First-principles data

derived from displacements and Berry phases for the dielectric response (r2SCAN+U) predicts that Ba6Ni2O9Sr [I4mm] has a lowest polar vibration of 31 cm⁻¹.